DFT results

Al$_2$GaSb$_3$ (I-4m2, no. 119) by GLLB-SC => calculated bandgap 1.28 eV
AlWN$_2$ (P6$_3$/mmc, no. 194) by DFT-PBE => calculated bandgap 0.00 eV